DFT results

DFT-r2SCAN gives Pb<sub>3</sub>Sr<sub>2</sub>O<sub>8</sub> in C2/m a distance to the next valence band of 0.00 eV.
DFT-r2SCAN gives lead zirconate in Imma a distance to the next valence band of 0.80 eV.
r2SCAN+rVV10 gives In<sub>2</sub>NaKCl<sub>8</sub> in I-4 a distance to the next valence band of 0.00 eV.
DFT-r2SCAN predicts that LiTbSe2 in R-3m has a distance to the next valence band of 0.04 eV.
r2SCAN+rVV10 gives SnTmKCl<sub>6</sub> in P312 a distance to the next valence band of 1.37 eV.
DFT-r2SCAN predicts that Ti<sub>2</sub>Na<sub>5</sub>F<sub>13</sub> in C2/m has a distance to the next valence band of 0.00 eV.
r2SCAN+rVV10 gives Cs2Rb2HgP2 in R-3m a distance to the next valence band of 0.17 eV.
r2SCAN+rVV10 predicts that BiCa<sub>3</sub>P in P4/mbm has a distance to the next valence band of 0.00 eV.